Calculated properties

Formula; Space group; System; Functional; Remark; Result
Ta; Im-3m; F interstitial, lowest-energy structure on the migration pathway; GGA-PBEsol; this method missed its lab check; "lowest principal value of the force dipole tensor (positive when it dilates the crystal) 10.6 eV; second-largest principal component of the elastic dipole tensor (positive if the defect expands the lattice) 10.6 eV; highest principal component of the elastic dipole tensor, P_max (positive for expansion of the host) 17.3 eV"
monoclinic HfO2; -; Cu atom occupying a Hf lattice site, most favourable atomic arrangement for each defect charge; DD-r²SCAN; "the spin is unsure; the supercell may bias an open shell's anisotropy; not checked against measurements"; "lowest eigenvalue of the elastic dipole tensor in charge state -1, with the Fermi level at the VBM (positive for lattice expansion) -11.1 eV; intermediate principal value of the force dipole tensor (elastic dipole, positive for dilation of the crystal) in the -1 charge state, EF at the valence band top -2.3 eV; largest principal value of the elastic dipole tensor in charge state -1 with the Fermi level at the VBM (positive for lattice expansion) 2.0 eV"
corundum (Al2O3); -; Be atom occupying an Al lattice site, most favourable atomic arrangement for each defect charge; DD-r²SCAN; "the supercell may bias an open shell's anisotropy; not checked against measurements"; "lowest eigenvalue of the elastic dipole tensor in charge state +1, with the Fermi level at the VBM (positive for lattice expansion) -2.8 eV; intermediate principal value of the force dipole tensor (elastic dipole, positive for dilation of the crystal) in the +1 charge state, EF at the valence band top -2.1 eV; largest principal value of the elastic dipole tensor in charge state +1 with the Fermi level at the VBM (positive for lattice expansion) 13.7 eV"
wurtzite AlN; -; pair made of a Ge atom occupying an Al lattice site and a B atom occupying an Al lattice site, most favourable atomic arrangement for each defect charge; HSE; not checked against measurements; "lowest eigenvalue of the elastic dipole tensor in charge state +1, with the Fermi level at the VBM (positive for lattice expansion) -17.6 eV; intermediate principal value of the force dipole tensor (elastic dipole, positive for dilation of the crystal) in the +1 charge state, EF at the valence band top -16.4 eV; largest principal value of the elastic dipole tensor in charge state +1 with the Fermi level at the VBM (positive for lattice expansion) -6.2 eV"
diamond cubic Si; -; Cl interstitial, most favourable atomic arrangement for each defect charge; HSE; -; "lowest eigenvalue of the elastic dipole tensor in charge state 0 (positive for lattice expansion) 5.1 eV; middle principal value of the elastic dipole tensor Pij at q = 0 (positive = expands the crystal) 6.6 eV; largest principal value of the elastic dipole tensor in charge state 0 (positive for lattice expansion) 21.8 eV"
wurtzite GaN; -; Ti interstitial, lowest-energy structure on the migration pathway; HSE; "the supercell may bias an open shell's anisotropy; not checked against measurements"; "lowest eigenvalue of the elastic dipole tensor in charge state +3, with the Fermi level at the VBM (positive for lattice expansion) 14.2 eV; intermediate principal value of the force dipole tensor (elastic dipole, positive for dilation of the crystal) in the +3 charge state, EF at the valence band top 23.5 eV; largest principal value of the elastic dipole tensor in charge state +3 with the Fermi level at the VBM (positive for lattice expansion) 23.5 eV"
4H-SiC; -; pair made of the F interstitial and the F interstitial, most favourable atomic arrangement for each defect charge; DD-r²SCAN; not checked against measurements; "lowest eigenvalue of the elastic dipole tensor in charge state 0 (positive for lattice expansion) 14.0 eV; middle principal value of the elastic dipole tensor Pij at q = 0 (positive = expands the crystal) 18.2 eV; largest principal value of the elastic dipole tensor in charge state 0 (positive for lattice expansion) 42.3 eV"
beta-Si3N4; P6_3/m; Ir atom occupying a Si lattice site, most favourable atomic arrangement for each defect charge; r²SCAN; "the supercell may bias an open shell's anisotropy; not checked against measurements"; "lowest eigenvalue of the elastic dipole tensor in charge state 0 (positive for lattice expansion) 1.0 eV; middle principal value of the elastic dipole tensor Pij at q = 0 (positive = expands the crystal) 10.9 eV; largest principal value of the elastic dipole tensor in charge state 0 (positive for lattice expansion) 19.8 eV"
β-Ga2O3; C2/m; As atom occupying a Ga lattice site, most favourable atomic arrangement for each defect charge; HSE; not checked against measurements; "lowest eigenvalue of the elastic dipole tensor in charge state +2, with the Fermi level at the VBM (positive for lattice expansion) -0.3 eV; intermediate principal value of the force dipole tensor (elastic dipole, positive for dilation of the crystal) in the +2 charge state, EF at the valence band top 1.2 eV; largest principal value of the elastic dipole tensor in charge state +2 with the Fermi level at the VBM (positive for lattice expansion) 3.2 eV"
WC-type TaN; -; pair made of a Ta monovacancy and a Ge atom occupying a Ta lattice site, lowest-energy structure on the migration pathway; GGA-PBEsol; "a rival form or path lies close; not checked against measurements"; "lowest principal value of the force dipole tensor (positive when it dilates the crystal) -12.5 eV; second-largest principal component of the elastic dipole tensor (positive if the defect expands the lattice) -1.8 eV; highest principal component of the elastic dipole tensor, P_max (positive for expansion of the host) -1.8 eV"
B1 MgO; -; As interstitial, lowest-energy structure on the migration pathway; GGA-PBEsol; not checked against measurements; "lowest eigenvalue of the elastic dipole tensor in charge state +3, with the Fermi level at the VBM (positive for lattice expansion) 31.0 eV; intermediate principal value of the force dipole tensor (elastic dipole, positive for dilation of the crystal) in the +3 charge state, EF at the valence band top 31.0 eV; largest principal value of the elastic dipole tensor in charge state +3 with the Fermi level at the VBM (positive for lattice expansion) 39.7 eV"
L12 Al3Sc; Pm-3m; Rh atom occupying an Al lattice site; RPBE; not checked against measurements; "lowest principal value of the force dipole tensor (positive when it dilates the crystal) -3.0 eV; second-largest principal component of the elastic dipole tensor (positive if the defect expands the lattice) -0.8 eV; highest principal component of the elastic dipole tensor, P_max (positive for expansion of the host) -0.8 eV"
cubic diamond (C); -; pair made of O at a substitutional site and Al at a substitutional site, most favourable atomic arrangement for each defect charge; r²SCAN; -; "lowest eigenvalue of the elastic dipole tensor in charge state +1, with the Fermi level at the VBM (positive for lattice expansion) 22.7 eV; intermediate principal value of the force dipole tensor (elastic dipole, positive for dilation of the crystal) in the +1 charge state, EF at the valence band top 35.0 eV; largest principal value of the elastic dipole tensor in charge state +1 with the Fermi level at the VBM (positive for lattice expansion) 35.0 eV"
ZB InP; -; pair made of the H interstitial and a P-on-In antisite, most favourable atomic arrangement for each defect charge; HSE; -; "lowest eigenvalue of the elastic dipole tensor in charge state +1, with the Fermi level at the VBM (positive for lattice expansion) -4.7 eV; intermediate principal value of the force dipole tensor (elastic dipole, positive for dilation of the crystal) in the +1 charge state, EF at the valence band top -4.7 eV; largest principal value of the elastic dipole tensor in charge state +1 with the Fermi level at the VBM (positive for lattice expansion) 6.1 eV"
zinc-blende GaAs; F-43m; As on Ga's site next to a vacancy of Ga, in its lowest form at each charge; DD-r²SCAN; -; "lowest eigenvalue of the elastic dipole tensor in charge state 0 (positive for lattice expansion) -9.6 eV; middle principal value of the elastic dipole tensor Pij at q = 0 (positive = expands the crystal) -4.1 eV; largest principal value of the elastic dipole tensor in charge state 0 (positive for lattice expansion) -2.7 eV"
bixbyite In2O3; Ia-3; pair made of an O monovacancy and a Mg atom occupying an In lattice site, most favourable atomic arrangement for each defect charge; r²SCAN; not checked against measurements; "lowest eigenvalue of the elastic dipole tensor in charge state +1, with the Fermi level at the VBM (positive for lattice expansion) -4.6 eV; intermediate principal value of the force dipole tensor (elastic dipole, positive for dilation of the crystal) in the +1 charge state, EF at the valence band top -1.4 eV; largest principal value of the elastic dipole tensor in charge state +1 with the Fermi level at the VBM (positive for lattice expansion) -0.2 eV"
hafnon (HfSiO4); -; O monovacancy, most favourable atomic arrangement for each defect charge; DD-r²SCAN; not checked against measurements; "lowest eigenvalue of the elastic dipole tensor in charge state +2, with the Fermi level at the VBM (positive for lattice expansion) -5.3 eV; intermediate principal value of the force dipole tensor (elastic dipole, positive for dilation of the crystal) in the +2 charge state, EF at the valence band top 1.8 eV; largest principal value of the elastic dipole tensor in charge state +2 with the Fermi level at the VBM (positive for lattice expansion) 12.6 eV"
InGaZnO4; P2/m; pair made of a Li atom occupying a Zn lattice site and a F atom occupying an O lattice site, no cation disorder, lowest-energy defect geometry at each charge; DD-r²SCAN; "the supercell may bias an open shell's anisotropy; not checked against measurements"; "lowest eigenvalue of the elastic dipole tensor in charge state +1, with the Fermi level at the VBM (positive for lattice expansion) 1.5 eV; intermediate principal value of the force dipole tensor (elastic dipole, positive for dilation of the crystal) in the +1 charge state, EF at the valence band top 1.8 eV; largest principal value of the elastic dipole tensor in charge state +1 with the Fermi level at the VBM (positive for lattice expansion) 2.9 eV"
rutile SnO2; -; pair made of an O monovacancy and a Ga atom occupying a Sn lattice site, most favourable atomic arrangement for each defect charge; HSE; not checked against measurements; "lowest eigenvalue of the elastic dipole tensor in charge state +1, with the Fermi level at the VBM (positive for lattice expansion) -16.1 eV; intermediate principal value of the force dipole tensor (elastic dipole, positive for dilation of the crystal) in the +1 charge state, EF at the valence band top -3.0 eV; largest principal value of the elastic dipole tensor in charge state +1 with the Fermi level at the VBM (positive for lattice expansion) 6.7 eV"
α-quartz SiO2; P3221; Cu on Si's site, in its lowest form at each charge; r²SCAN; "the supercell may bias an open shell's anisotropy; not checked against measurements"; "lowest eigenvalue of the elastic dipole tensor in charge state 0 (positive for lattice expansion) -0.9 eV; middle principal value of the elastic dipole tensor Pij at q = 0 (positive = expands the crystal) 0.1 eV; largest principal value of the elastic dipole tensor in charge state 0 (positive for lattice expansion) 2.7 eV"